When Be on Ga's site next to a vacancy of N in wurtzite GaN (P63mc) (charge +1, spin 1/2, about C3v symmetry, nucleus: Ga with 4 N at 1.94 to 1.97 Å, 5.26 Å from the atom with the most spin, mean of 3 alike) is calculated with r2SCAN on HSE06 geometries (remark: this charge is never the stable one; rough, as it's sensitive to the k-mesh; the isotropic part lacks core polarization; in a test radical the isotropic part was over 25% off the all-electron value), the A_iso(⁶⁹Ga) is 16.4 MHz and the axial hyperfine coupling constant b of ⁶⁹Ga (with A∥ = a + 2b) is 0.64 MHz.
We ran HSE06 on substitutional Mo on the Ga site in beta-Ga₂O₃ (charge +1, spin 1, on the Ga site with 6 O at a mean 2.00 Å, about C1 symmetry, nucleus: Ga with 4 O at 1.82 to 1.87 Å, 3.36 Å from the atom with the most spin) (remark: the isotropic part lacks core polarization) and found that its A_iso(⁶⁹Ga) is 34.8 MHz and its axial hyperfine coupling constant b of ⁶⁹Ga (with A∥ = a + 2b) is 1.71 MHz.